The etch step (*O)3SiF + HF(g) + HF(g) → (*O)2SiF2 + *OH + HF(g) (HF breaking the Si-O back bond, with a second HF as the proton's relay) on a-SiO₂ with a surface fluorine concentration of 4.1 at./nm² (fourfold-coordinated Si, initially 1.56 Å from F and 1.61/1.62/1.64 Å from its O neighbors, 1.64 Å bond dissociates, 1.45 nm² simulation cell) was studied in transition-state theory on HSE06-D3(BJ)//r²SCAN+rVV10 (remark: r2SCAN+rVV10 missed its lab check on barriers; one patch of a glass that a learned potential made; one site of one small amorphous model; the surface is metastable, as it has a lower form), where its decadic logarithm of the barrier-crossing rate constant in s⁻¹ from the adsorbed state at 25 °C equals -3.0, its decadic logarithm of the barrier-crossing rate constant in s⁻¹ from the adsorbed state at 250 °C equals 3.4 and its decadic logarithm of the barrier-crossing rate constant in s⁻¹ from the adsorbed state at 600 °C equals 6.7.